crystal  case  theory  remark  result
a-InGaZnO4 (low density, 5.24 g/cc)  Zn atom (bonded to 4 O; 3.43 Å from the defect) at interstitial H (charge -1; as H on metal; nearest metals Ga at 1.5 Å, Zn at 2.7 Å, Ga at 2.8 Å, Ga at 3.0 Å and In at 3.0 Å)  DFT-r2SCAN  not checked against measurements; a learned potential made the glass; usually not the lowest form at this charge; without the cell's charged background, about 0.2 eV higher per unit of positive charge; with the core hole its sign may differ  initial-state ΔBE(Zn 1s) vs. the Zn mean in the defect-free film 0.04 eV; Zn 1s binding energy shift in the initial-state approximation, relative to the same atom without the defect -0.12 eV
hydroxyl-covered monoclinic HfO2(-111) with OH densities of 2.3 nm⁻² (terminal) and 2.3 nm⁻² (bridging)  Al atom (bonded to 2 C and Cl, and to O of the surface) of intact adsorbed AlMe2Cl, adsorbed at an areal density of 0.76/nm²  PBEsol ΔSCF on r2SCAN+rVV10 geometries  not checked against measurements  Al 2p3/2 core-level shift (CLS) referenced to Al coordinated by 2 C and Cl in the free AlMe2Cl molecule -2.37 eV
ordinary-density a-SiO2 constructed with a bond-switching algorithm  one triplet O2 molecule, site of lowest insertion energy in one supercell, nearest atom of the unperturbed glass 3.25 Å from its center, tightest contact O–O 3.19 Å, thermal motion neglected  r2SCAN+rVV10  the glass is a bond-switching model; the search can miss sites where the gas takes an electron or reacts  highest harmonic frequency of the guest (host atoms fixed) 1630 cm^-1; ω_harm of the guest (2nd highest mode, fixed host) 80 cm^-1; harmonic vibrational frequency of the guest's 3rd highest mode with the glass atoms frozen 50 cm^-1; 4th highest harmonic vibrational wavenumber of the guest in the rigid glass 50 cm^-1; 5th highest harmonic vibrational wavenumber of the guest in the rigid glass 40 cm^-1
adsorbed BF3 on Si(111):H with every surface Si site bearing one H  molecular adsorption, coverage 0.87 nm⁻²  rev-vdW-DF2//r2SCAN+rVV10  not checked against measurements  adsorption energy, defined as E(adsorbate/surface) − E(surface) − E(free adsorbate) -0.14 eV